Crystal & Space group & System & Theory & Result \\
\hline
zinc-blende GaAs & F-43m & As on Ga's site next to interstitial H, charge -1 & r2SCAN meta-GGA & QTAIM charge of a single As atom 0.8 Å away from the defect centre 0.45 e; average Bader charge of 3 As atoms 2.6 Å from the defect center -0.58 e; average Bader charge of 3 Ga atoms 3.1 Å from the defect center 0.68 e; average Bader charge of 3 As atoms 3.6 Å from the defect center -0.66 e; QTAIM charge of a single As atom 3.7 Å away from the defect centre -0.61 e; average Bader charge of 4 Ga atoms 4.3 Å from the defect center 0.67 e \\
CuAu-type In0.5Ga0.5As & - & complex of a gallium vacancy and hydrogen in an interstitial position, In and Ga in alternate (001) planes (the real alloy is mostly random), charge -2, atom: As with 1 H at 1.51 Å, 1 Ga at 2.46 Å and 2 In at 2.62 Å, 1.5 Å from the defect & r2SCAN meta-GGA & ground-state partial charge on arsenic from Bader analysis -0.29 e; As Bader charge variation ΔQ with respect to the perfect lattice 0.40 e \\
zinc-blende AlAs & F-43m & As on Al's site, charge 0, atom: As with 4 As at 2.59 to 2.61 Å, part of the defect & r2SCAN meta-GGA & ground-state partial charge on arsenic from Bader analysis 0.24 e; As Bader charge variation ΔQ with respect to the perfect lattice 2.23 e \\